Calculated properties

compound & symmetry & system & theory & remark & result \\
\hline
Co & Fm-3m & sheared along [11-2] on (111), cell otherwise free to relax & DFT-PBEsol & past the first instability in PBEsol & minimum eigenvalue of the acoustic tensor at 10.5% shear strain 37.3 GPa; minimum eigenvalue of the acoustic tensor at 12.2% shear strain 29.0 GPa \\
CoSi2 & Fm-3m & boron interstitial migration, at the energy minimum B displaces one Co atom and sits on its lattice site & PBEsol + harmonic transition-state theory on rescaled r²SCAN geometries and vibrations & not checked against measurements; the lowest interstitial has a host atom off its site, which may take a high barrier to reach; in the undisturbed crystal it would dissolve less, bind to vacancies much more strongly and perhaps move faster; reaching this path from the most stable site may cost more & log₁₀[D(100 °C)/(m² s⁻¹)] -39.2; log₁₀[D(400 °C)/(m² s⁻¹)] -24.6; log₁₀[D(800 °C)/(m² s⁻¹)] -17.8; diffusion activation energy Q (from the slope of the Arrhenius plot at 400 °C) 2.43 eV; log10 of the diffusion pre-exponential factor D0 (m²/s) at 400 °C -6.3 \\
O vacancy with added N near the amorphous HfO2/amorphous SiO2 interface (model 2) & - & at a depth of 0.3 Å in amorphous HfO2 from interface 1 & HISS & one site in one model; the glass itself may hold the carrier; the passivant doesn't stay bonded at the defect; includes a wider rearrangement of the stack; its depth differs with its charge; the same calculation in HSE06 missed its lab check & +5/+4 trap level above the valence band edge of amorphous HfO2 0.97 eV \\
amorphous GaZnO_x (Ga/Zn = 1/5) & - & Ga atom (neighbours O at 1.81, 1.84 and 1.85 Å; H at 1.61 Å; nearest metal Zn at 2.95 Å; 1.61 Å from the defect) at an O vacancy holding one H (charge +1; as H on metal; the missing O was bonded to 1 Ga and 3 Zn; nearest metals Zn at 1.9 Å, Ga at 2.0 Å, Zn at 2.0 Å, Zn at 2.4 Å and Zn at 3.1 Å) & HSE06 on r²SCAN geometries & such values missed their lab check; a learned potential made the glass; the sign means little, as η is near 1 & C_Q(⁷¹Ga) -8.3 MHz; EFG asymmetry parameter η 0.95 \\
elimination of one CH3CH(CH2)CH3 ligand from surface-bound Al(CH3CH(CH2)CH3)2(ethylcyclopentadienyl), leaving Al(CH3CH(CH2)CH3)(ethylcyclopentadienyl)* and CH3CH(CH2)CH3* on the Al-terminated (100) face of NiAl & - & - & optB88-vdW//rev-vdW-DF2 & this method puts whole depositions too far uphill; a bond is so stretched that an adsorbate may be little more than its pieces; an adsorbate's ring lies on the surface, and has nearly left its metal & energy change of the surface reaction, each species adsorbed on its own -0.57 eV \\
CHCHCCH/Rh(100) & - & - & rev-vdW-DF2 & - & smallest bond length between C of the adsorbate and Rh of the surface 1.99 Å; C–H bond length in the adsorbate 1.10 Å; max. C-C bond length (adsorbate) 1.46 Å \\
rhombohedral LaAlO3 & R-3c & aluminum-site antimony (SbAl), total spin moment of 1 μB in the +1 charge state and 0 μB in the 0 charge state & DFT-r2SCAN & one charge is never the lowest (negative U); this method missed its lab check & (0/+) CTL above the VBM 3.14 eV; donor ionization energy (0/+) 1.25 eV \\
cubic Y2O3 & Ia-3 & F on O's site, net spin 1 μB at charge 0 and 0 μB at charge -1, in a metastable form at charge -1 & DFT-HSE06 & a lower electronic state was found; the host also self-traps holes; such energies were too low in their lab check & vertical emission energy for radiative hole capture at charge state -1 4.61 eV \\
α-quartz SiO2 & P3221 & vacancy of O next to a vacancy of O, net spin 1 μB at charge +1 and 0 μB at charge 0, in a metastable form at charge 0 & HISS + one-dimensional multiphonon theory with HSE06 coupling & one charge is never the lowest (negative U); other routes probably dominate; depends on where the coupling is taken; such values missed their lab check badly, and real capture can be far faster & direct multiphonon electron capture cross-section at room temperature, charge state +1 3.1e-20 cm² \\
amorphous oxide with a metal composition of In:Ga:Zn = 1:3:6 & - & O atom (bonded to 1 Ga and 3 Zn; 3.29 Å from the defect) at interstitial H (charge -1; as a hydroxyl; nearest metals Zn at 2.5 Å, Ga at 2.5 Å, Zn at 2.5 Å, Ga at 2.7 Å and Zn at 3.0 Å) & DFT-r2SCAN & such values missed their lab check; a learned potential made the glass; metals trap two of the electrons, and in HSE06 such forms are almost never as stable as charge +1; includes a lasting rearrangement of the glass & ¹⁷O quadrupole coupling C_Q (eQV_zz/h) 2.26 MHz; EFG asymmetry parameter η 0.80 \\
ZrN & Fm-3m & in compression along [100], other stresses relaxed & DFT-PBEsol & past the first instability in r2SCAN & true stress in compression at 14% strain 170.5 GPa; true stress in compression at 16% strain 215.8 GPa; true stress in compression at 18% strain 265.9 GPa; true stress in compression at 20% strain 317.4 GPa; true stress in compression at 22% strain 356.8 GPa; true stress in compression at 24% strain 358.2 GPa \\
corundum (Al2O3) & - & cobalt interstitial defect (Co_i), charge +2, spin 3/2, about Ci symmetry, nucleus: O with 4 Al at 1.90 to 2.08 Å and 1 Co at 1.99 Å, 1.99 Å from the atom with the most spin, mean of 4 alike & DFT-HSE06 & - & ¹⁷O Fermi contact term -14.6 MHz; uniaxial hyperfine constant b of the oxygen-17 nucleus (A∥ = a + 2b) -3.96 MHz; oxygen-17 quadrupole coupling constant (QCC) 1.93 MHz; EFG asymmetry parameter η 0.38; N↑ − N↓ in the atom's Voronoi cell 0.063 electrons; local s-channel spin population (PAW-sphere projection) 0.005 electrons \\